Computed values

GGA-PBEsol predicts that tetragonal Ag₄CuAuN₂Te₈ (No. 81) (remark: doubtful: the cell and its end members may not have kept one structure) has an enthalpy of mixing ΔH_mix from the P4̄21m end members Ag₂CuNTe₄ and Ag₂AuNTe₄ of 0.121 meV per atom.